hexagonal LaNi₆Ge₄ (30-31) (No. 187), non-spin-polarized; r2SCAN meta-GGA; surface energy: 1.38 J/m2
tetragonal CdSnSb₂ (110) (No. 122); r2SCAN+rVV10; surface energy: 0.56 J/m2
sigma-Nb₂Pt (101); r2SCAN meta-GGA; surface energy: 2.52 J/m2
Fe3Ga3Si2 (P-1), (10-1) surface; r2SCAN meta-GGA; surface energy: 1.16 J/m2
tetragonal TaNi₂Al₅ (114) (No. 139), non-spin-polarized; r2SCAN meta-GGA; surface energy: 1.55 J/m2
hexagonal Sc₁₀In₃Te₃ (11-22) (No. 189); r2SCAN+rVV10; surface energy: 1.23 J/m2
YB12 (Fm-3m), (110) surface; r2SCAN meta-GGA; surface energy: 2.65 J/m2
SnSb2Te3 (P3m1), (01-13) surface; r2SCAN+rVV10; surface energy: 0.44 J/m2
hexagonal NaBC (0001) (No. 194); r2SCAN meta-GGA (remark: may be polar); surface energy: 1.77 J/m2
monoclinic Ca₃Al₂As₄ (10-1) (No. 15); r2SCAN meta-GGA; surface energy: 0.57 J/m2
tetragonal NbNi₄ (231) (No. 87), non-spin-polarized; r2SCAN meta-GGA; surface energy: 2.55 J/m2
tetragonal FeZn (100) (No. 123); r2SCAN meta-GGA; surface energy: 1.97 J/m2
orthorhombic Sr₂Pd (001) (No. 62); r2SCAN meta-GGA; surface energy: 0.38 J/m2
Ni9GaB8 (Cmcm), (113) surface, no spin; r2SCAN meta-GGA; surface energy: 2.05 J/m2
orthorhombic CO (120) (No. 62); r2SCAN+rVV10; surface energy: 0.06 J/m2
tetragonal MgZn₃Te₄ (001) (No. 121); r2SCAN+rVV10; surface energy: 0.52 J/m2
cubic Bi₅Se₈ (110) (No. 216); r2SCAN+rVV10; surface energy: 0.26 J/m2
monoclinic MgZn₂S₃ (101) (No. 9); r2SCAN+rVV10; surface energy: 0.71 J/m2
hexagonal Tc₃Fe₂Si₃ (10-10) (No. 193); r2SCAN meta-GGA; surface energy: 2.19 J/m2
orthorhombic Ag₂Te₂O₇ (110) (No. 74); r2SCAN meta-GGA; surface energy: 0.81 J/m2
θ-CuAl₂ (110); r2SCAN meta-GGA; surface energy: 1.17 J/m2
cubic Th₄Ru₇Sb₆ (211) (No. 229); r2SCAN meta-GGA; surface energy: 1.32 J/m2
rhombohedral Pd₁₅P₂ (11-23) (No. 148); r2SCAN+rVV10; surface energy: 1.87 J/m2
ZnSnBi2 (I-42d), (211) surface; r2SCAN meta-GGA; surface energy: 0.40 J/m2